Relaxed structures from a DFT study of Ru on Mo's site beside an adatom of H in free-standing monolayer 2H-MoS2

They can include metastable forms and reference structures, such as a clean host or a free molecule. Learned potentials proposed many of the starting structures, and made any amorphous part.

A slab (HMo35RuS72, charge -2, net moment 1 μB), relaxed in r2SCAN+rVV10:
109
Lattice="19.0338 0 0 -9.5169 16.4837 0 0 0 19" pbc="T T F"
S -7.74 15.454 7.27
S 3.176 1.83 7.387
S 6.358 1.83 7.408
S 9.523 1.832 7.439
S -0.054 1.895 7.388
S -1.615 4.599 7.429
S 1.574 4.602 7.406
S 4.753 4.59 7.419
S 7.929 4.59 7.435
S -3.178 7.329 7.446
S -0.003 7.33 7.438
S 3.17 7.336 7.436
S 6.343 7.343 7.447
S -4.749 10.061 7.441
S -1.571 10.062 7.437
S 1.596 10.074 7.447
S -6.309 12.782 7.424
S -3.13 12.788 7.416
S 0.026 12.807 7.439
S -4.654 15.522 7.368
S -1.542 15.551 7.418
S 12.673 1.824 7.474
S 15.809 1.81 7.502
S 11.097 4.586 7.453
S 14.26 4.58 7.467
S 9.51 7.344 7.454
S 12.68 7.335 7.454
S 4.761 10.088 7.463
S 7.923 10.102 7.477
S 11.087 10.092 7.459
S 3.189 12.827 7.479
S 6.349 12.857 7.513
S 9.477 12.867 7.499
S 1.601 15.557 7.454
S 4.774 15.575 7.514
S 8.064 15.689 7.775
Ru 0.5 0.123 8.78
Mo 4.756 2.74 8.948
Mo 1.549 2.767 8.933
Mo -6.248 16.413 8.896
Mo 7.924 2.747 8.979
Mo 11.085 2.753 9.01
Mo 14.236 2.759 9.038
Mo 17.351 2.8 9.001
Mo -3.174 5.512 9.008
Mo -0.008 5.494 8.984
Mo 3.161 5.495 8.977
Mo 6.335 5.498 8.985
Mo 9.507 5.504 9
Mo 12.675 5.509 9.011
Mo -4.757 8.245 9.004
Mo -1.586 8.241 8.997
Mo 1.585 8.241 8.995
Mo 4.75 8.243 9.003
Mo 7.924 8.253 9.012
Mo 11.098 8.255 9.009
Mo -6.325 10.981 8.997
Mo -3.154 10.976 8.99
Mo 0.007 10.98 8.999
Mo 3.167 10.984 9.019
Mo 6.328 10.993 9.039
Mo 9.516 11.009 9.029
Mo -7.869 13.736 8.967
Mo -4.707 13.714 8.959
Mo -1.564 13.721 8.982
Mo 1.583 13.729 9.015
Mo -3.133 16.468 8.956
Mo 0.005 16.477 8.993
Mo 3.146 16.473 9.037
Mo 15.767 0.039 9.134
Mo 4.743 13.739 9.066
Mo 7.884 13.721 9.125
S -0.055 1.752 10.434
S 3.16 1.798 10.462
S 6.329 1.821 10.512
S 9.493 1.831 10.547
S 1.574 4.548 10.526
S 4.742 4.557 10.52
S 7.914 4.575 10.54
S 0.001 7.317 10.546
S 3.162 7.309 10.547
S -6.3 12.823 10.527
S -3.149 12.81 10.536
S -7.841 15.566 10.475
S -4.71 15.55 10.504
S -1.579 15.558 10.535
S 12.646 1.839 10.583
S 15.821 1.898 10.613
S -1.587 4.601 10.565
S 11.085 4.589 10.56
S 14.258 4.609 10.57
S -3.17 7.336 10.562
S 6.334 7.318 10.553
S 9.51 7.332 10.56
S 12.684 7.34 10.562
S -4.742 10.076 10.555
S -1.578 10.066 10.553
S 1.579 10.059 10.562
S 4.741 10.055 10.576
S 7.932 10.077 10.579
S 11.113 10.086 10.565
S -0.004 12.808 10.557
S 3.144 12.804 10.588
S 6.301 12.783 10.635
S 9.572 12.853 10.578
S 1.554 15.558 10.573
S 4.672 15.566 10.64
S 7.837 15.561 10.815
H 6.969 15.051 11.73

A slab (HMo35RuS72, charge -2, net moment 1 μB), relaxed in r2SCAN+rVV10:
109
Lattice="19.0338 0 0 -9.5169 16.4837 0 0 0 19" pbc="T T F"
S -7.73 15.463 7.667
S 3.187 1.835 7.776
S 6.367 1.833 7.793
S 9.531 1.833 7.826
S -0.048 1.895 7.789
S -1.615 4.591 7.827
S 1.578 4.606 7.793
S 4.761 4.594 7.804
S 7.937 4.594 7.822
S 11.104 4.587 7.844
S -3.178 7.326 7.838
S -0.003 7.326 7.827
S 3.173 7.338 7.821
S 6.349 7.348 7.835
S 9.514 7.349 7.845
S 12.682 7.337 7.846
S -4.75 10.061 7.831
S -1.572 10.059 7.825
S 1.595 10.072 7.834
S -6.311 12.786 7.818
S -3.129 12.787 7.803
S 0.026 12.804 7.826
S -4.643 15.522 7.754
S -1.535 15.55 7.803
S 1.605 15.554 7.843
S 12.682 1.821 7.87
S 15.816 1.794 7.911
S 14.265 4.576 7.863
S 4.759 10.088 7.852
S 7.926 10.11 7.873
S 11.085 10.099 7.853
S 3.189 12.825 7.874
S 6.341 12.857 7.914
S 9.467 12.884 7.907
S 4.777 15.568 7.918
S 8.08 15.693 8.231
Ru 0.538 0.14 9.186
Mo 4.767 2.745 9.335
Mo 1.564 2.777 9.324
Mo -4.701 13.715 9.349
Mo -6.226 16.418 9.287
Mo -3.123 16.469 9.341
Mo 7.932 2.75 9.365
Mo 11.091 2.754 9.4
Mo 14.242 2.757 9.437
Mo 17.355 2.798 9.406
Mo -3.172 5.512 9.403
Mo -0.004 5.494 9.376
Mo 3.167 5.499 9.363
Mo 6.342 5.502 9.371
Mo 9.513 5.507 9.389
Mo 12.679 5.509 9.404
Mo -4.755 8.246 9.395
Mo -1.585 8.24 9.387
Mo 1.585 8.239 9.383
Mo 4.751 8.242 9.39
Mo 7.928 8.257 9.404
Mo 11.1 8.259 9.401
Mo -6.325 10.983 9.39
Mo -3.153 10.976 9.378
Mo 0.006 10.978 9.386
Mo 3.163 10.979 9.409
Mo 6.321 10.989 9.435
Mo 9.518 11.017 9.428
Mo -7.861 13.747 9.367
Mo -1.562 13.72 9.368
Mo 1.579 13.726 9.405
Mo 0.009 16.476 9.38
Mo 3.142 16.467 9.433
Mo 4.735 13.733 9.469
Mo 7.858 13.708 9.545
Mo 15.753 0.029 9.557
S -0.034 1.781 10.84
S 3.178 1.805 10.853
S 6.339 1.824 10.897
S 9.497 1.831 10.935
S 1.585 4.557 10.916
S 4.751 4.562 10.906
S 7.919 4.577 10.927
S 0.003 7.317 10.935
S 3.165 7.31 10.934
S 6.337 7.32 10.941
S -4.74 10.076 10.945
S -1.579 10.065 10.942
S -6.292 12.824 10.92
S -3.145 12.809 10.925
S -0.008 12.805 10.945
S -7.802 15.566 10.877
S -4.692 15.552 10.894
S -1.574 15.557 10.921
S 12.646 1.837 10.977
S 15.823 1.896 11.019
S -1.583 4.605 10.962
S 11.088 4.59 10.951
S 14.261 4.61 10.966
S -3.168 7.338 10.954
S 9.513 7.334 10.951
S 12.686 7.342 10.954
S 4.735 10.048 10.968
S 1.575 10.055 10.951
S 7.933 10.079 10.973
S 11.116 10.09 10.96
S 3.132 12.796 10.983
S 9.573 12.866 10.98
S 1.548 15.555 10.965
H 8.794 16.09 10.986
S 6.275 12.758 11.051
S 4.645 15.556 11.053
S 7.633 15.449 11.333

A slab (HMo35RuS72, charge +1), relaxed in HSE06:
109
Lattice="18.902 0 0 -9.451 16.3696 0 0 0 19" pbc="T T F"
S 3.161 1.825 7.332
S -0.019 1.87 7.327
S 1.575 4.571 7.348
S -7.842 15.419 7.327
S -4.705 15.449 7.348
S 6.315 1.823 7.356
S 9.465 1.824 7.38
S 12.616 1.822 7.409
S 15.748 1.781 7.445
S -1.587 4.547 7.388
S 11.034 4.549 7.393
S 14.177 4.536 7.406
S 4.736 4.558 7.356
S 7.887 4.554 7.374
S -3.155 7.274 7.391
S -0.002 7.283 7.373
S 3.157 7.286 7.369
S 6.312 7.286 7.38
S 9.456 7.281 7.393
S 12.6 7.275 7.397
S -4.73 10.001 7.39
S -1.574 10.004 7.381
S 1.583 10.011 7.38
S 4.739 10.016 7.393
S 7.886 10.015 7.408
S 11.017 10.01 7.406
S -6.307 12.722 7.387
S -3.145 12.727 7.373
S 0.01 12.736 7.38
S 3.168 12.742 7.401
S 9.416 12.748 7.444
S -1.563 15.462 7.369
S 1.592 15.466 7.393
S 6.328 12.758 7.45
S 4.762 15.471 7.45
S 7.893 15.47 7.517
Ru 0.113 0.066 8.757
Mo 6.302 0.004 8.906
Mo 9.452 0.004 8.928
Mo -1.569 2.731 8.945
Mo 1.571 2.738 8.874
Mo 4.729 2.73 8.893
Mo 7.878 2.731 8.918
Mo 11.028 2.732 8.944
Mo -3.15 5.458 8.943
Mo 0.005 5.46 8.916
Mo 3.154 5.456 8.906
Mo 6.304 5.458 8.918
Mo 9.453 5.458 8.935
Mo 12.603 5.457 8.948
Mo -4.724 8.186 8.942
Mo -1.573 8.186 8.93
Mo 1.579 8.186 8.921
Mo 4.73 8.184 8.928
Mo 7.88 8.185 8.943
Mo 11.027 8.186 8.947
Mo -6.3 10.913 8.943
Mo -3.149 10.915 8.929
Mo 0.003 10.915 8.927
Mo 3.153 10.915 8.939
Mo -7.871 13.646 8.945
Mo -4.72 13.644 8.916
Mo -1.573 13.644 8.921
Mo 1.578 13.644 8.939
Mo -6.295 16.362 8.874
Mo 12.599 0.008 8.96
Mo 14.181 2.729 8.971
Mo 6.306 10.907 8.96
Mo 9.453 10.917 8.971
Mo 4.721 13.639 8.978
Mo 7.871 13.655 9.05
Mo 6.31 16.359 9.05
S 0.013 1.759 10.392
S 3.144 1.816 10.424
S 1.581 4.534 10.449
S -7.921 15.501 10.392
S -4.734 15.473 10.449
S 6.292 1.822 10.454
S 9.441 1.821 10.478
S 12.59 1.828 10.509
S 15.766 1.853 10.534
S 4.724 4.539 10.454
S 7.87 4.544 10.472
S -1.558 4.559 10.481
S 11.021 4.55 10.491
S 14.179 4.561 10.503
S -3.143 7.281 10.487
S 0.008 7.274 10.47
S 3.151 7.265 10.465
S 6.297 7.266 10.477
S 9.451 7.27 10.491
S 12.604 7.278 10.494
S -4.717 10.008 10.487
S -1.571 10.006 10.476
S 1.573 9.998 10.476
S 4.717 9.988 10.489
S 7.878 9.989 10.509
S 11.039 9.999 10.503
S -6.282 12.741 10.481
S -3.148 12.74 10.47
S -0.006 12.733 10.476
S 3.131 12.721 10.502
S 6.273 12.689 10.528
S 9.487 12.728 10.534
S -1.584 15.466 10.465
S 1.557 15.461 10.489
S 4.675 15.458 10.528
S 7.724 15.373 10.826
H 6.804 14.841 11.673

A slab (HMo35RuS72, net moment 1 μB), relaxed in HSE06:
109
Lattice="18.902 0 0 -9.451 16.3696 0 0 0 19" pbc="T T F"
S -7.75 15.382 7.308
S -0.031 1.844 7.386
S 3.158 1.823 7.373
S 6.315 1.824 7.391
S 9.458 1.826 7.418
S 12.596 1.824 7.449
S -1.593 4.543 7.429
S 14.166 4.547 7.446
S 1.567 4.555 7.397
S 4.728 4.559 7.398
S 7.88 4.561 7.414
S 11.024 4.557 7.432
S -3.154 7.272 7.43
S -0.001 7.274 7.419
S 3.154 7.282 7.415
S 6.306 7.293 7.422
S 9.45 7.292 7.431
S 12.596 7.284 7.435
S -4.722 9.996 7.425
S -1.567 9.996 7.42
S 1.586 10.006 7.423
S 4.738 10.022 7.436
S 7.882 10.03 7.448
S 11.016 10.019 7.439
S -6.285 12.709 7.414
S -3.126 12.714 7.404
S 0.018 12.727 7.418
S 3.168 12.743 7.445
S -4.661 15.435 7.368
S -1.549 15.454 7.402
S 1.585 15.462 7.43
S 15.72 1.801 7.485
S 6.326 12.778 7.49
S 9.414 12.766 7.473
S 4.737 15.476 7.482
S 7.915 15.535 7.615
Ru 0.279 0.024 8.776
Mo 6.321 -0.001 8.937
Mo 1.56 2.724 8.922
Mo 4.729 2.728 8.929
Mo -4.696 13.634 8.943
Mo -6.244 16.337 8.895
Mo 9.451 0.003 8.964
Mo 12.579 0.006 9.001
Mo 7.873 2.735 8.954
Mo 11.014 2.738 8.981
Mo 14.152 2.741 9.011
Mo 17.284 2.738 8.99
Mo -3.154 5.462 8.984
Mo -0.001 5.452 8.963
Mo 3.148 5.451 8.95
Mo 6.298 5.463 8.958
Mo 9.445 5.468 8.973
Mo 12.592 5.469 8.985
Mo -4.724 8.187 8.979
Mo -1.573 8.182 8.971
Mo 1.577 8.183 8.965
Mo 4.727 8.188 8.97
Mo 7.875 8.197 8.982
Mo 11.023 8.197 8.983
Mo -6.291 10.91 8.975
Mo -3.14 10.908 8.965
Mo 0.006 10.909 8.968
Mo 3.152 10.915 8.982
Mo 6.304 10.922 9
Mo 9.456 10.933 9.001
Mo -1.563 13.637 8.956
Mo 1.575 13.642 8.979
Mo 4.716 13.649 9.021
Mo -7.844 13.65 8.958
Mo 15.686 0.022 9.094
Mo 7.87 13.674 9.078
S -0.017 1.745 10.441
S -7.84 15.488 10.432
S 3.149 1.798 10.453
S 6.292 1.819 10.487
S 9.432 1.823 10.514
S 12.567 1.832 10.547
S 1.574 4.518 10.494
S 4.72 4.535 10.492
S 7.864 4.549 10.508
S -1.568 4.557 10.528
S 11.011 4.559 10.527
S 14.164 4.573 10.541
S -3.146 7.281 10.527
S 0.006 7.268 10.513
S 3.149 7.262 10.508
S 6.296 7.272 10.517
S 9.447 7.282 10.527
S 12.598 7.288 10.53
S -4.713 10.008 10.523
S -1.568 10.001 10.516
S 1.574 9.995 10.519
S 4.72 9.995 10.53
S 7.881 10.006 10.542
S 11.037 10.013 10.535
S -6.27 12.741 10.504
S -3.137 12.732 10.505
S -0.004 12.728 10.516
S 3.131 12.722 10.542
S -4.699 15.458 10.481
S -1.576 15.46 10.502
S 1.546 15.459 10.53
S 15.728 1.874 10.579
S 6.282 12.711 10.567
S 9.494 12.754 10.554
S 4.643 15.459 10.587
S 7.736 15.427 10.824
H 6.838 14.892 11.692

A slab (HMo35RuS72, net moment 1 μB), relaxed in HSE06:
109
Lattice="18.902 0 0 -9.451 16.3696 0 0 0 19" pbc="T T F"
S -7.754 15.379 7.309
S -0.033 1.841 7.385
S 3.156 1.82 7.372
S 6.312 1.821 7.391
S 9.455 1.823 7.417
S 12.593 1.821 7.448
S -1.596 4.538 7.429
S 14.163 4.543 7.445
S 1.564 4.551 7.397
S 4.725 4.556 7.397
S 7.877 4.558 7.413
S 11.021 4.554 7.431
S -3.157 7.268 7.429
S -0.004 7.269 7.418
S 3.151 7.278 7.414
S 6.303 7.289 7.421
S 9.447 7.288 7.43
S 12.593 7.28 7.434
S -4.724 9.992 7.424
S -1.569 9.991 7.418
S 1.583 10.002 7.422
S 4.735 10.019 7.435
S 7.878 10.026 7.447
S 11.013 10.016 7.438
S -6.287 12.705 7.412
S -3.129 12.71 7.402
S 0.015 12.723 7.417
S 3.165 12.738 7.444
S -4.663 15.431 7.367
S -1.552 15.451 7.401
S 1.582 15.458 7.429
S 15.717 1.797 7.484
S 6.324 12.774 7.488
S 9.411 12.763 7.471
S 4.733 15.471 7.48
S 7.913 15.533 7.615
Ru 0.276 0.021 8.777
Mo 1.557 2.72 8.922
Mo 4.726 2.725 8.928
Mo 3.145 5.448 8.95
Mo -4.698 13.631 8.942
Mo -6.246 16.334 8.894
Mo -3.132 16.364 8.936
Mo 9.448 -0.001 8.963
Mo 12.576 0.002 9
Mo 7.87 2.731 8.953
Mo 11.011 2.734 8.98
Mo 14.149 2.737 9.01
Mo 17.281 2.734 8.99
Mo -0.004 5.447 8.962
Mo 6.295 5.46 8.957
Mo 9.442 5.464 8.972
Mo 12.589 5.465 8.984
Mo 15.745 5.458 8.983
Mo -1.575 8.178 8.97
Mo 1.575 8.178 8.964
Mo 4.724 8.185 8.969
Mo 7.873 8.193 8.981
Mo 11.02 8.194 8.982
Mo 14.175 8.183 8.978
Mo -6.294 10.907 8.974
Mo -3.143 10.904 8.964
Mo 0.004 10.905 8.967
Mo 3.149 10.911 8.98
Mo 6.301 10.919 8.999
Mo 9.452 10.929 9
Mo -7.846 13.646 8.957
Mo -1.566 13.633 8.955
Mo 1.573 13.637 8.978
Mo 4.713 13.645 9.019
Mo 15.681 0.018 9.094
Mo 7.867 13.67 9.077
S -0.02 1.745 10.443
S -7.843 15.484 10.43
S 3.147 1.795 10.452
S 6.289 1.815 10.486
S 9.429 1.819 10.513
S 12.564 1.829 10.546
S 1.572 4.514 10.493
S 4.717 4.531 10.491
S 7.862 4.545 10.508
S -1.572 4.553 10.527
S 11.008 4.556 10.526
S 14.161 4.569 10.54
S -3.149 7.278 10.526
S 0.003 7.264 10.512
S 3.146 7.259 10.507
S 6.293 7.269 10.516
S 9.444 7.278 10.526
S 12.595 7.285 10.529
S -4.716 10.004 10.521
S -1.571 9.997 10.515
S 1.571 9.991 10.518
S 4.717 9.992 10.529
S 7.878 10.003 10.542
S 11.034 10.01 10.533
S -6.272 12.737 10.503
S -3.139 12.728 10.503
S -0.006 12.724 10.515
S 3.128 12.718 10.541
S -4.702 15.454 10.48
S -1.579 15.456 10.501
S 1.543 15.455 10.529
S 15.724 1.87 10.578
S 6.279 12.708 10.566
S 9.491 12.751 10.553
S 4.639 15.454 10.586
S 7.732 15.423 10.823
H 6.835 14.889 11.691

A slab (HMo35RuS72, charge -1), relaxed in HSE06:
109
Lattice="18.902 0 0 -9.451 16.3696 0 0 0 19" pbc="T T F"
S -7.673 15.334 7.282
S 3.145 1.811 7.406
S 6.309 1.821 7.418
S 9.447 1.825 7.448
S 1.552 4.528 7.442
S 4.714 4.554 7.436
S 7.866 4.564 7.447
S -6.259 12.687 7.434
S -3.103 12.695 7.425
S 0.031 12.714 7.45
S -4.618 15.413 7.377
S -1.533 15.442 7.426
S -0.061 1.799 7.451
S 12.57 1.824 7.483
S 15.674 1.818 7.518
S -1.607 4.542 7.457
S 11.009 4.564 7.465
S 14.15 4.561 7.481
S -3.154 7.271 7.462
S 0 7.257 7.461
S 3.148 7.271 7.458
S 6.298 7.296 7.461
S 9.438 7.3 7.466
S 12.587 7.292 7.467
S -4.713 9.987 7.453
S -1.555 9.982 7.452
S 1.593 9.996 7.463
S 4.74 10.025 7.479
S 7.877 10.043 7.488
S 11.012 10.027 7.47
S 3.176 12.742 7.488
S 6.332 12.798 7.535
S 9.408 12.789 7.507
S 1.583 15.454 7.461
S 4.726 15.483 7.521
S 7.948 15.607 7.738
Ru -9.011 16.349 8.809
Mo -6.198 16.3 8.904
Mo 12.56 0 9.038
Mo 1.533 2.697 8.964
Mo 4.72 2.717 8.958
Mo 7.862 2.732 8.983
Mo 10.994 2.742 9.013
Mo 17.213 2.75 9.023
Mo 14.117 2.755 9.045
Mo -0.011 5.433 9.003
Mo 3.134 5.437 8.992
Mo 6.286 5.462 8.994
Mo 9.433 5.473 9.006
Mo 12.576 5.48 9.017
Mo 15.742 5.469 9.018
Mo -4.724 8.187 9.011
Mo -1.572 8.174 9.007
Mo 1.576 8.173 9.006
Mo 4.722 8.187 9.012
Mo 7.869 8.204 9.018
Mo 11.015 8.207 9.015
Mo -6.28 10.901 9.002
Mo -3.128 10.897 8.994
Mo 0.013 10.9 9.003
Mo 3.153 10.912 9.023
Mo 6.303 10.935 9.043
Mo 9.459 10.948 9.033
Mo -4.667 13.617 8.961
Mo -1.551 13.625 8.983
Mo 1.576 13.637 9.015
Mo -7.808 13.65 8.967
Mo -3.112 16.356 8.958
Mo -0.001 16.366 8.993
Mo 15.632 0.068 9.142
Mo 4.716 13.659 9.065
Mo 7.87 13.699 9.119
S -0.078 1.676 10.447
S 3.144 1.769 10.475
S 6.285 1.807 10.511
S 9.417 1.821 10.543
S 1.558 4.487 10.535
S 4.71 4.52 10.526
S 7.854 4.547 10.539
S 0.002 7.254 10.55
S 3.143 7.251 10.548
S -6.249 12.732 10.522
S -3.122 12.719 10.532
S 0.001 12.719 10.55
S -4.666 15.437 10.501
S -1.568 15.449 10.528
S -7.76 15.463 10.475
S 12.538 1.834 10.58
S 15.676 1.903 10.623
S -1.587 4.552 10.572
S 10.997 4.565 10.558
S 14.144 4.589 10.572
S -3.15 7.282 10.562
S 6.291 7.272 10.554
S 9.44 7.288 10.559
S 12.59 7.297 10.561
S -4.706 10.004 10.553
S -1.563 9.992 10.55
S 1.575 9.988 10.558
S 4.721 9.997 10.57
S 7.885 10.02 10.577
S 11.038 10.024 10.564
S 3.132 12.722 10.581
S 6.289 12.729 10.611
S 9.507 12.781 10.577
S 1.535 15.454 10.566
S 4.617 15.468 10.637
S 7.731 15.482 10.837
H 6.849 14.946 11.718

A slab (HMo35RuS72, charge +1), relaxed in rev-vdW-DF2:
109
Lattice="19.0201 0 0 -9.5101 16.4719 0 0 0 19" pbc="T T F"
S 3.181 1.837 7.314
S 6.353 1.834 7.338
S -0.018 1.878 7.306
S 1.585 4.596 7.33
S 4.764 4.585 7.338
S -7.893 15.517 7.306
S -4.737 15.546 7.33
S 9.522 1.834 7.362
S 12.692 1.832 7.388
S 15.844 1.792 7.421
S -1.598 4.573 7.366
S 7.935 4.581 7.356
S 11.1 4.576 7.374
S 14.264 4.563 7.386
S -3.177 7.317 7.371
S -0.003 7.326 7.355
S 3.176 7.329 7.352
S 6.349 7.329 7.362
S 9.513 7.325 7.374
S 12.677 7.319 7.378
S -4.762 10.062 7.371
S -1.586 10.065 7.363
S 1.591 10.072 7.363
S 4.766 10.077 7.375
S 7.932 10.075 7.388
S 11.083 10.071 7.386
S -6.349 12.802 7.366
S -3.167 12.806 7.355
S 0.008 12.814 7.363
S 3.185 12.82 7.383
S 6.364 12.836 7.429
S 9.474 12.825 7.421
S -1.575 15.557 7.352
S 1.599 15.561 7.375
S 4.788 15.565 7.429
S 7.938 15.564 7.489
Ru 0.108 0.062 8.76
Mo 6.339 0.004 8.909
Mo 9.509 0.003 8.93
Mo -1.581 2.745 8.942
Mo 4.758 2.747 8.896
Mo 7.926 2.747 8.92
Mo 11.095 2.748 8.945
Mo 1.582 2.751 8.876
Mo 0.003 5.491 8.917
Mo 3.173 5.487 8.909
Mo 6.342 5.491 8.92
Mo 9.511 5.491 8.937
Mo 12.679 5.49 8.948
Mo 15.849 5.489 8.943
Mo -1.585 8.235 8.931
Mo 1.587 8.234 8.923
Mo 4.757 8.234 8.93
Mo 7.927 8.235 8.945
Mo 11.094 8.236 8.948
Mo 14.263 8.235 8.943
Mo -3.171 10.982 8.931
Mo 0.001 10.982 8.93
Mo 3.172 10.982 8.941
Mo 12.678 10.981 8.943
Mo -7.924 13.731 8.942
Mo -4.753 13.729 8.917
Mo -1.585 13.729 8.923
Mo 1.586 13.728 8.941
Mo -6.336 16.466 8.876
Mo 12.675 0.008 8.96
Mo 14.266 2.743 8.97
Mo 6.344 10.973 8.96
Mo 9.509 10.984 8.97
Mo 4.75 13.724 8.979
Mo 7.919 13.742 9.047
Mo 6.35 16.459 9.047
S 0.009 1.767 10.416
S 3.164 1.827 10.447
S -7.975 15.596 10.415
S 6.331 1.833 10.477
S 9.499 1.832 10.5
S 12.667 1.838 10.53
S -1.57 4.582 10.5
S 1.589 4.559 10.472
S 4.753 4.566 10.477
S 7.919 4.572 10.495
S 11.089 4.577 10.512
S 14.265 4.586 10.523
S -3.165 7.323 10.508
S 0.005 7.316 10.492
S 3.169 7.309 10.488
S 6.336 7.31 10.5
S 9.509 7.315 10.513
S 12.681 7.321 10.515
S 4.746 10.049 10.511
S -4.75 10.069 10.508
S -1.584 10.067 10.498
S 1.581 10.059 10.499
S 7.925 10.051 10.53
S 11.104 10.061 10.523
S -6.327 12.821 10.501
S -3.171 12.818 10.492
S -0.008 12.812 10.499
S 3.151 12.8 10.524
S 6.314 12.769 10.547
S -4.768 15.568 10.472
S -1.596 15.562 10.488
S 1.566 15.557 10.511
S 4.705 15.555 10.547
S 15.863 1.861 10.552
S 9.543 12.807 10.553
S 7.786 15.477 10.838
H 6.847 14.934 11.694
